Computed values

crystal  space group  method  remark  E_mix (ref. Hf2SnS4Se2 and Hf2SnS4Te2, both Cm) [meV atom⁻¹]
Hf2SnS4TeSe  Cm, monoclinic  r2SCAN  doubtful: it includes the strain energy of another functional's geometry  -5.730